Simulation summary

* Ti2IrNiSi2 [Pmn21], (100) slab, 3.7 Å film: DFT-LDA (remark: doubtful: it includes the strain energy of another functional's geometry) surface energy σ 2.62 J/m²
* Fe2SiP [Pmc21], (010) slab, 17.7 Å film: GGA-PBEsol (remark: doubtful) surface energy σ 3.53 J/m²
* Ga2Al3P4As [R3m], (11-20) surface, 5.8 Å film: GGA-PBEsol surface energy σ 0.95 J/m²
* Cd2ZnS2Se [I-4m2], (100) slab, 8.1 Å film: WC (remark: doubtful: it includes the strain energy of another functional's geometry) surface energy σ 0.38 J/m²
* θ-alumina, (100) slab, 5.8 Å film: GGA-PBE surface energy σ 0.57 J/m² [measured: Al2O3 (phase not stated): mean surface energy 0.9 J/m²]
* TiMoN [P3m1], (11-20) slab, 6.0 Å film: GGA-PBEsol surface energy σ 2.90 J/m²
* MnFeNi [I4mm], (110) slab, 8.6 Å film: MEAM (force field) surface energy σ 1.94 J/m²
* LiNiCdIn [F-43m], (110) slab, 6.8 Å film: PW91 (remark: doubtful: it includes the strain energy of another functional's geometry) surface energy σ 0.98 J/m²
* BaZnOS (barium zinc oxysulfide) [Cmcm], (100) slab, 9.8 Å film: GGA-PBEsol surface energy σ 0.80 J/m²
* NbRuAl2 [I-4m2], (100) slab, 7.9 Å film: rSCAN (remark: doubtful: it includes the strain energy of another functional's geometry) surface energy σ 1.90 J/m²
* ZrO2 [P42/nmc], (100) surface, 3.6 Å film: DFT-LDA surface energy σ 1.22 J/m² [measured: ZrO2 (tetragonal, P42/nmc): mean surface energy 0.9 J/m² (nanostructure, surface enthalpy, nanocrystalline samples, area from XRD crystallite size, oxide melt solution calorimetry)]
* ordered In0.5Ga0.5P [Pmn21], (100) slab, 8.0 Å film: PET-OMAD-S (machine-learned potential) surface energy σ 0.66 J/m²
* In [Fm-3m], (110) surface, 6.8 Å film: BLYP surface energy σ 0.17 J/m² [measured: In (I4/mmm): mean surface energy 0.6 J/m²]
* WMo2 [Fmmm], (010) slab, 8.9 Å film: rev-vdW-DF2 (remark: doubtful: it includes the strain energy of another functional's geometry) surface energy σ 3.25 J/m²
* PbPd2As2 [P4/nmm], (100) slab, 6.6 Å film: GGA-PBE surface energy σ 0.54 J/m²
* ordered Ba0.5Sr0.5Zr0.5Ti0.5O3 [I-4], (100) slab, 8.6 Å film: MACE-MPA-0 (machine-learned potential) surface energy σ 0.95 J/m²
* fluorite-type lanthanum dihydride, (110) slab, 5.9 Å film: GGA-PBE (remark: doubtful: it includes the strain energy of another functional's geometry) surface energy σ 0.86 J/m²
* Pd2GeSi [Pmn21], (100) surface, 5.2 Å film: PET-OMat-S (machine-learned potential) surface energy σ 1.04 J/m²
* t-tellurium, (0001) slab, 21.8 Å film: PBEsol+SOC (remark: doubtful: it includes the strain energy of another functional's geometry) surface energy σ 0.43 J/m²
* MoPH [P-6m2], (11-20) slab, 6.1 Å film: GGA-PBE surface energy σ 1.35 J/m²
* ordered Cd0.4Zn0.6S0.6Te0.4 [R3m], (11-20) slab, 6.3 Å film: GGA-PBE surface energy σ 0.19 J/m²
* Ti2NbN3 [Immm], (010) slab, 4.3 Å film: PET-OMat-S (machine-learned potential) surface energy σ 1.06 J/m²
* PtNiGeSi [Pmc21], (010) surface, 5.9 Å film: GGA-PBEsol surface energy σ 1.97 J/m²
* hcp Li [P63/mmc], (0001) surface, 10.2 Å film: rSCAN surface energy σ 0.50 J/m²